Formula; Space group; Case; Theory; Result
nickel(II) telluride (NiTe); No. 160; (11-20) surface plane, 10.3 Å slab; r²SCAN; "average nearest-neighbor distance 2.485 Å; film thickness (nucleus to nucleus) 9.006 Å; shortest nearest-neighbor distance 2.452 Å"
MgRh2Si; Fm-3m; (110) surface, 10.5 Å film; r²SCAN; "average nearest-neighbor distance 2.516 Å; film thickness (nucleus to nucleus) 9.354 Å; shortest nearest-neighbor distance 2.432 Å"
Sc2Cu2In (100); No. 127; 7.1 Å slab; r²SCAN; "average nearest-neighbor distance 2.617 Å; film thickness (nucleus to nucleus) 5.676 Å; shortest nearest-neighbor distance 2.494 Å"
Ba3In2Bi4; -; slab cut parallel to the (010) plane, thickness ≈ 7 Å, indices referred to the ordered cell, Ga substituted for the outermost In; GGA-PBEsol; "average nearest-neighbor distance 3.046 Å; vertical height h between the lowest and highest atoms 5.139 Å; nearest-neighbour distance from a substitution site to the rest of the slab 2.794 Å"
FePdSb4 (001); No. 14; 9.6 Å slab; GGA-PBEsol; "average nearest-neighbor distance 2.536 Å; film thickness (nucleus to nucleus) 7.486 Å; shortest nearest-neighbor distance 2.442 Å"
MgSc5Se6; C2/m; (010) surface, 5.7 Å film; r²SCAN; "average nearest-neighbor distance 2.651 Å; film thickness (nucleus to nucleus) 3.976 Å; shortest nearest-neighbor distance 2.561 Å"
NiAu2Zn3; P4/mmm; (110) surface, 8.5 Å film; r²SCAN; "average nearest-neighbor distance 2.556 Å; film thickness (nucleus to nucleus) 6.464 Å; shortest nearest-neighbor distance 2.387 Å"
Ti2Sn2SSe7; Cm; sheet, 2 layers; r2SCAN+D3(BJ); "average nearest-neighbor distance 2.558 Å; vertical height h between the lowest and highest atoms 9.241 Å; average layer-to-layer distance 6.115 Å"
Sr2In2O5; -; (100) film, about 14 Å thick (on the ordered crystal's own axes), with Pb for the outermost Sr; GGA-PBEsol; "average nearest-neighbor distance 2.219 Å; vertical height h between the lowest and highest atoms 12.49 Å; nearest-neighbour distance from a substitution site to the rest of the slab 2.494 Å"
Sc4ZrNi5 (101); No. 123; 12.2 Å slab; r²SCAN; "average nearest-neighbor distance 2.610 Å; film thickness (nucleus to nucleus) 11.33 Å; shortest nearest-neighbor distance 2.515 Å"
MnRh5Cu2 (100); No. 139; 7.5 Å slab; GGA-PBEsol; "average nearest-neighbor distance 2.562 Å; film thickness (nucleus to nucleus) 5.601 Å; shortest nearest-neighbor distance 2.544 Å"
FePt2Ni8 (100); No. 12; 18.5 Å slab; GGA-PBEsol; "average nearest-neighbor distance 2.434 Å; film thickness (nucleus to nucleus) 17.69 Å; shortest nearest-neighbor distance 2.369 Å"
Ti3SiC; -; slab cut parallel to the (001) plane, thickness ≈ 12 Å, indices referred to the ordered cell, Hf substituted for the outermost Ti; GGA-PBEsol; "average nearest-neighbor distance 2.199 Å; vertical height h between the lowest and highest atoms 10.98 Å; nearest-neighbour distance from a substitution site to the rest of the slab 2.138 Å"
AgGaTe2; P21/c; (010) surface, 8.2 Å film; HSE; "average nearest-neighbor distance 2.630 Å; film thickness (nucleus to nucleus) 7.173 Å; shortest nearest-neighbor distance 2.512 Å"
MoMn2B4; Immm; (100) surface, 7.5 Å film; GGA-PBEsol; "average nearest-neighbor distance 1.934 Å; film thickness (nucleus to nucleus) 6.028 Å; shortest nearest-neighbor distance 1.706 Å"
lanthanum vanadite (LaVO3); -; slab cut parallel to the (100) plane, ≈8 Å thick, O → Se substitution at the outermost O sites; GGA-PBEsol; "average nearest-neighbor distance 2.114 Å; vertical height h between the lowest and highest atoms 9.138 Å; nearest-neighbour distance from a substitution site to the rest of the slab 2.425 Å"